DFT results

We ran GFN1-xTB (tight binding) on a two-dimensional (2D) nanosheet of ordered Zr0.25Ti0.75Se2 (remark: doubtful: the cell and its end members may not have kept one structure) and found that its E_mix (reference: TiSe2 and ZrSe2 sheets of the same type) is -54.42 meV per atom. When a sheet of Zr2TiSe6 is calculated with GFN1-xTB (tight binding) (remark: doubtful: the cell and its end members may not have kept one structure), the E_mix (reference: TiSe2 and ZrSe2 sheets of the same type) is 3.003 meV per atom.